DFT results

With r2SCAN+D3(BJ), we obtain for the (10-10) surface of Zn3Si2GeN6 in No. 157 (film thickness 14.0 Å) an electron affinity χ of 4.36 eV. With DFT (PBEsol), we obtain for Ga5N2Sb2As in No. 5 an average distance from As to its 4 nearest neighbors of 2.492 angstrom and an average distance from Sb to its 4 nearest neighbors of 2.603 angstrom.